First-principles data

When Ag5AuCu10 (Immm) is calculated with PBEsol+D3(BJ) (remark: doubtful: it includes the strain energy of another functional's geometry), the excess enthalpy over a mechanical mixture of Cmmm Au3Cu5 and Cmmm Ag3Cu5 is -10.75 meV atom⁻¹.